Simulation summary

SnSiO$_{4}$ in C2, #5 by PBE -> formation energy per atom -2.0 eV atom⁻¹
SrPbSn$_{2}$O$_{6}$ in Pmm2, #25 by rSCAN (remark: doubtful: it includes the strain energy of another functional's geometry) -> formation energy per atom -2.1 eV atom⁻¹
In$_{2}$GaNSb$_{2}$ in Imm2, #44 by r2SCAN+rVV10 (remark: doubtful: it includes the strain energy of another functional's geometry) -> formation energy per atom 0.0 eV atom⁻¹
Cd3ZnS4 in Cmmm by PET-OMat-S (machine-learned potential) -> formation energy per atom -0.5 eV atom⁻¹
CaSrPb$_{2}$O$_{6}$ in P4/mmm, #123 by PBEsol -> formation energy per atom -1.6 eV atom⁻¹
orthorhombic barium plumbate, Imma symmetry before relaxation by AM05 (remark: doubtful: it includes the strain energy of another functional's geometry) -> formation energy per atom -1.7 eV atom⁻¹
TaNiSi in F$\bar{4}$3m, #216 by MACE-MPA-0 (machine-learned potential) -> formation energy per atom -0.4 eV atom⁻¹
delta-AuSn by PBE -> formation energy per atom -0.2 eV atom⁻¹ [lab value: formation enthalpy = -30.45 kJ/mol (Δ, 273 K)]